CuAlSeS (Cc), (110) surface | r2SCAN | E_surf 0.53 J/m^2
Hf2Ge (hafnium germanide) (I4/mcm), (211) face | PBEsol | E_surf 2.14 J/m^2
Hf2Si (I4/mcm), (103) surface | PBEsol | E_surf 2.57 J/m^2
GdCuO2 (R-3m), (01-12) surface | r²SCAN+U | E_surf 0.74 J/m^2
intermetallic Ca2In(201) surface (Pnma) | r2SCAN | E_surf 0.69 J/m^2
Zr2AlN (zirconium aluminum nitride) (P63/mmc), (20-21) face | r2SCAN | E_surf 1.73 J/m^2
Mg8InSb7F40(111) surface (P1) | r2SCAN | E_surf 0.45 J/m^2
CO(211) surface (Pnma) | r²SCAN+rVV10 | E_surf 0.06 J/m^2
YHf3Ir2 (Fd-3m), (111) surface | r2SCAN | E_surf 1.43 J/m^2
zincblende GaBi(100) surface | r2SCAN | E_surf 0.52 J/m^2
intermetallic HfPtZn(010) surface (Cmcm) | r2SCAN | E_surf 1.74 J/m^2
RbGdCdSe3 (rubidium gadolinium cadmium selenide) (Cmcm), (010) face | r²SCAN+rVV10 | E_surf 0.32 J/m^2
Pr3CdN (praseodymium cadmium nitride) (Pm-3m), (110) face | r2SCAN | E_surf 1.03 J/m^2
intermetallic Nb4NiGa(221) surface (P4/mcc), non-spin-polarized | r2SCAN | E_surf 2.46 J/m^2
Si23CSe48(10-1) surface (C2) | r²SCAN+rVV10 | E_surf 0.14 J/m^2
Ni3O(OH)4 (P-3m1), (10-10) surface | r²SCAN+U+rVV10 | E_surf 0.97 J/m^2
intermetallic HfMoAl(121) surface (Imma) | r2SCAN | E_surf 2.29 J/m^2
Fe2CoSi (iron cobalt silicide) (P4/nmm), (100) face | r2SCAN | E_surf 2.33 J/m^2
intermetallic Ca2Al7(10-14) surface (R-3m) | LDA | E_surf 1.01 J/m^2
Sc6Ni2Ge (scandium nickel germanide) (Immm), (010) face, non-spin-polarized | r2SCAN | E_surf 1.47 J/m^2
LiNbO3-type ZnGeO3 (R3c), (11-26) surface | r2SCAN (remark: may be polar) | E_surf 1.32 J/m^2
CrB-type ZrAl (Cmcm), (130) surface | r2SCAN | E_surf 1.90 J/m^2
Zr3Co2Ge3 (Cmcm), (010) surface | r2SCAN | E_surf 1.48 J/m^2
CaB4 (P4/mbm), (111) surface | r²SCAN+rVV10 | E_surf 2.14 J/m^2
Ga15RuSi16O48(021) surface (Cm) | r2SCAN | E_surf 1.18 J/m^2
WAlSi (tungsten aluminum silicide) (P3212), (10-10) face | r2SCAN | E_surf 2.35 J/m^2
intermetallic Ta8Ru(3-1-21) surface (R-3) | r²SCAN+rVV10 | E_surf 3.23 J/m^2
intermetallic Ti2Rh3Cu(001) surface (P4/mmm) | r2SCAN | E_surf 2.06 J/m^2
CeRhGe3 (cerium rhodium germanide) (I4mm), (112) face | r2SCAN | E_surf 1.09 J/m^2
Ca5Bi3O (calcium bismuth oxide) (P63/mcm), (10-11) face | r2SCAN | E_surf 0.48 J/m^2
Hg2InBr (mercury indium bromide) (Cmcm), (131) face | r²SCAN+rVV10 | E_surf 0.27 J/m^2
Ta3V7Si6 (Cm), (31-1) surface | r2SCAN | E_surf 2.66 J/m^2